Computed values

Within r2SCAN+rVV10, perovskite SrTiO3 with 5 Zr for Ti in 8 formula units (one quasi-random cell, stress-free, space group P1) (remark: not checked against measurements) is found to have a mean distance between strontium and its coordinating neighbours of 2.710 Å, a minimum bond length around Sr of 2.471 Å, an ECoN(Sr) of 9.1, a maximum displacement d_max of Sr from its ideal site of 0.19 Å, a mean distance between titanium and its coordinating neighbours of 1.952 Å and a minimum bond length around Ti of 1.858 Å.
SrTiO3 (perovskite) (epitaxial (111) film fully strained on SrVO3, P-1 phase) was studied in r2SCAN+rVV10 (remark: not checked against measurements), where its mean distance between strontium and its coordinating neighbours equals 2.706 Å, its minimum bond length around Sr equals 2.592 Å, its ECoN(Sr) equals 11.4, its maximum displacement d_max of Sr from its ideal site equals 0.01 Å, its mean distance between titanium and its coordinating neighbours equals 1.937 Å and its minimum bond length around Ti equals 1.932 Å.